RPBE run on Ta at the Σ3 [1-10] symmetric tilt grain boundary with (111) boundary plane in bcc Mo, 1.45 solute atoms per nm² (remark: the same calculation in r2SCAN missed its lab check; the solute's site lies off the boundary plane) finished: segregation energy from its most stable site in bulk Mo (negative if bound) (most stable site) = 0.03 eV